* Si on C's site near the interface of nitrided SiO2 on the polar faces of 4H-SiC, 3.8 Å into the 4H-SiC from interface 1, the Si face, (0001), of 4H-SiC against nitrided SiO2, at a site bonded to 4 Si: TASK (remark: one site in one model; shallow levels aren't counted) lowest-formation-energy charge state with the Fermi level at the valence band edge of 4H-SiC 1 e, q(EF = EC), 4H-SiC 0.00 e
* alpha-alumina in #167, Si–Mg defect pair (Si_Al–Mg_Al), lowest-energy configuration for each charge state: HSEsol (remark: not checked against measurements) relaxation volume of the defect with charge +1, electron chemical potential at the VBM 2.4 Å³, ΔV_rel (q = +1, EF = EC) 10.4 Å³
* pristine W(110), Al atom (in C4H10AlO; bonded to O and C, and to 2 W of the surface) of the adsorbed product of the step AlMe2(OiPr) → AlMe(OiPr)* + Me*, coverage 0.88 × 10¹⁴ cm⁻²: PBEsol ΔSCF on r2SCAN+rVV10 geometries (remark: its lab check passed, but had no case like this; its calibration, in a metal, may not carry over; the product may have lower forms) binding energy of the Al 2p3/2 photoemission line (zero at the Fermi level, calibrated using one measured line) 72.73 eV
* baddeleyite (zirconia), Fe atom occupying a Zr lattice site (Fe_Zr), total magnetic moment 5 μB for q = +1 and 4 μB for q = 0: HSE06 hybrid DFT (remark: the spin is unsure; the host also self-traps holes; such energies were too low in their lab check) vertical excitation energy from the VBM to the defect level, initial charge state +1 2.06 eV
* bare Cu(110) surface, band of the symmetric N-C stretch of CH3 bonded to N (one mode per cell) at the reacting site after the step SiMe3(NMe2) → SiMe3* + NMe2*, cell area 1.1 nm²: rev-vdW-DF2 (remark: not checked against measurements; the product may have lower forms) IIR per cell (E ⊥ surface) 12 km/mol
* Nb4N3 in #139, Ir atom occupying a N lattice site (Ir_N), most stable of the symmetry-inequivalent sites: RPBE on r2SCAN geometries (remark: not checked against measurements) E_sol(Ir) vs. bulk Ir and N2 6.17 eV
* aminated monoclinic HfO2(001), with 3.8 bridging NH2 and 3.8 bridging OH per nm², band of the N-H stretch of NH bonded to two Hf and Mo (one mode per cell) at the reacting site after the step N-H* + MoO2Cl2 → N-MoO2Cl* + HCl, 1.1 nm² cell: rev-vdW-DF2 (remark: not checked against measurements; the product may have lower forms) IIR per cell (E ⊥ surface) 0.7 km/mol
* γ-InSe in space group R3m with Cl on 2% of its Se sites, N(Cl) = 3.4×10²⁰ cm⁻³, layered bulk, periodic neutral impurities, site with 3 In neighbors in the layer's upper half (z), cell held at the host r2SCAN+rVV10 lattice, SOC neglected: LAK on r2SCAN+rVV10 geometries (remark: the same calculation in HSE06 missed its lab check; the sampled k-points may miss some valleys) blue shift of the absorption edge of the undoped host at the same electron concentration in jellium 0.695 eV, m*e,opt of the undoped host at matched carrier density with jellium compensation 0.321 mₑ, unscreened plasma frequency of the undoped host with the same number of electrons in a jellium background 1.21 eV
* a-SiO2 with F coverage of 4.1 nm⁻², C atom (bonded to 3 H and N; C-N 1.45 Å; one of 3 alike) of intact adsorbed Hf(NEtMe)4, coverage 0.69 × 10¹⁴ cm⁻²: r2SCAN on r2SCAN+rVV10 geometries (remark: one small patch, and a learned potential made the glass; the surface is metastable, as it has a lower form) ground-state Bader charge of C 0.39 e, net Bader charge of the core-ionized carbon atom, core-hole charge included -0.75 e, Bader electrons gained by the adsorbate upon core-hole creation (overestimates the charge transfer) 0.08, range of initial-state C 1s core-level shifts among like atoms (max − min) 0.19 eV
* rhombohedral aluminum fluoride, K in an interstitial position (K_i): r2SCAN with HSE06 band edges (remark: a lower state may be missing; a further charge may be stable) highest thermodynamically stable charge state 1 e, lowest stable charge state 0.00 e
* rutile tin dioxide in #136, Pd atom occupying a Sn lattice site (Pd_Sn), lowest-energy configuration for each charge state: DD-r2SCAN (remark: not checked against measurements) relaxation volume of the defect with charge 0 -4.5 Å³, slope of the defect formation energy versus biaxial strain in the (001) plane (tensile positive) for charge state 0 80 meV/%, formation energy change per unit tensile strain under [100] uniaxial stress, defect charge 0 16 meV/%
* AlP (aluminum phosphide) in #216, tensile loading in the [110] direction, uniaxial stress state: r2SCAN meta-GGA elastic strain energy per atom under a tensile strain of 30% 445.3 meV per atom
* clean (100) surface of TiN, reaction SiH2(NEt2)2 → SiH2(NEt2)* + NEt2* (dissociative adsorption), 1.16 nm² surface cell: r2SCAN+rVV10 (remark: crowded by its periodic images; its electronic state is in doubt) QTAIM (Bader) charge of the reacting Ti atom at the transition state 1.93 e, QTAIM (Bader) charge of the reacting Si atom at the transition state 2.96 e, QTAIM (Bader) charge of the reacting N atom at the transition state -1.18 e
* SnSSe over SnSe2 (S, Sn and Se planes from the bottom up) under AbC AcB-to-AbC BaC sliding, stacking listed bottom to top, anions in uppercase, layers strained to a common in-plane lattice constant: DFT-LDA (remark: not checked against measurements; the LDA lacks long-range dispersion) interlayer binding energy in AbC BaC stacking 13.03 meV Å⁻²
* an N vacancy with added H near the interface of Si3N4 on the polar faces of GaN, 6.0 Å into the GaN from interface 2, the N face, (000-1), of GaN against Si3N4: HISS (remark: one site in one model; the passivant doesn't stay bonded at the defect; not checked against measurements) passivation reaction energy relative to H2 molecules, with the Fermi level at GaN midgap (negative if exothermic) 0.15 eV
* W-doped Rh(111)/bilayer graphene coincidence interface, one solute per 0.81 nm² of interface, 13:16 surface-cell match, rotation angle 13.9°, graphene under -1.6% and -1.6% in-plane strain: rev-vdW-DF2 (remark: not checked against measurements; an idealized interface, with no sites tried inside the graphene) ΔE_seg for the most stable segregation site, bulk Rh substitutional reference (negative = attractive) -0.38 eV